First-principles data

Compound; Space group; Case; Method; Remark; Result
σ-nickel(II) pyrophosphate; -; -; BEEF-vdW; not the ground state; highest spin moment of any atom 1.653 Bohr magnetons
Ti2Ga5; P4/mbm; (100) surface plane, 9.0 Å film; HSE; -; density of states within about 0.2 eV of the Fermi energy 0.517 states/eV per atom